DFT results

| compound | space group | theory | net magnetic moment [μB/atom] |
|---|---|---|---|
| FeBaTeO₆ | P312 | r2SCAN+U | 0.44 |
| Mn₂BaO₃ | Immm | r2SCAN+U | 0.00 |
| MnZrF6 | R-3 | r2SCAN+U | 0.00 |
| tetragonal Cu₃YBa₂O₆ | - | r2SCAN | 0.00 |
| CaCuO2 | Cmcm | r2SCAN | 0.00 |
| CsCeS2 | R-3m | r2SCAN+rVV10 | 0.25 |
| Mn₂SiSe₄ olivine | - | r2SCAN | 0.00 |
| VCaTeO₆ | P3̄1c | r2SCAN | 0.00 |
| V₄MgO₉ | P4/n | r2SCAN+U | 0.00 |
| popovite (Cu₅O₁₀As₂) | - | r2SCAN | 0.00 |
| orthorhombic SnTi₃ | - | r2SCAN | 0.00 |
| V₂MgO₅ | Cmcm | r2SCAN+U | 0.00 |
| RuTaO4 | I41md | r2SCAN | 0.17 |
| AuPtF₆ | P1̄ | r2SCAN | 0.12 |
| V₅Mg₈O₁₆ | P1 | r2SCAN+U | 0.00 |
| Pd₂NiAgO₆ | C2/m | r2SCAN+U | 0.10 |
| InCr(BF4)F2 | P1 | r2SCAN+U | 0.44 |
| W₂CoLi₂O₈ | P1̄ | r2SCAN+U | 0.00 |
| Fe₄O₅ | Cmcm | r2SCAN+U | 0.00 |
| OsU₂C₂ | I4/mmm | r2SCAN | 0.00 |
| CrFe₃Zn₂O₈ | R3̄m | r2SCAN+U | 0.86 |
| V₃CuO₈ | Cm | r2SCAN | 0.00 |
| V₃HfO₉ | Cc | r2SCAN+U | 0.08 |
| CdI2-type cobalt dioxide | - | r2SCAN+U+rVV10 | 0.00 |